1. SiO2 in P6222, +1.6% biaxial strain in the (10-10) plane: DFT (PBE) mean in-plane stress σ∥ (positive = tensile) 3.314 GPa
2. Ga2PbO4 in Cc, no. 9, -1.5% equibiaxial strain in (001): GFN1-xTB (tight binding) mean in-plane stress σ∥ (positive = tensile) -1.377 GPa
3. CrWN2 in P-6m2, -1.5% biaxial strain in the (0001) plane, other dimensions held: DFT (PBEsol) (remark: doubtful) mean in-plane stress σ∥ (positive = tensile) -13.50 GPa
4. CuAuCs6O2 in P-6m2, no. 187, +1% equibiaxial strain in (0001): DFT (PBEsol) (remark: doubtful) mean in-plane stress σ∥ (positive = tensile) 0.233 GPa
5. ZrHf3O8 in Amm2, no. 38, biaxially strained by +1.6% in the (001) plane, cell otherwise fixed: DFT (PBE) mean in-plane stress σ∥ (positive = tensile) 8.695 GPa
6. Ge2Ga2Te5 in P-3m1, no. 164, +2.4% equibiaxial strain in (0001): DFT-LDA mean in-plane stress σ∥ (positive = tensile) 1.722 GPa
7. Sn2GeTe3 in P-3m1, no. 164, -2% equibiaxial strain in (11-20): DFT (PBE) mean in-plane stress σ∥ (positive = tensile) -1.711 GPa
8. Ge2BiSbTeSe4 in Cm, no. 8, biaxially strained by -3.6% in the (100) plane, cell otherwise fixed: DFT (PBE) mean in-plane stress σ∥ (positive = tensile) -4.064 GPa
9. Pb3Sr in Pm-3m, no. 221, biaxially strained by -3% in the (001) plane, cell otherwise fixed: r2SCAN meta-GGA mean in-plane stress σ∥ (positive = tensile) -3.054 GPa
10. Ni3Pd2CoFe2 in C2/m, no. 12, +0.8% equibiaxial strain in (010): DFT (PBEsol) (remark: doubtful) mean in-plane stress σ∥ (positive = tensile) 3.457 GPa
11. hafnium titanate in Pmmm, no. 47, -2% equibiaxial strain in (001): r2SCAN meta-GGA mean in-plane stress σ∥ (positive = tensile) -13.59 GPa
12. In3Sb in Pmm2, no. 25, -1.2% equibiaxial strain in (100): DFT-LDA mean in-plane stress σ∥ (positive = tensile) -1.100 GPa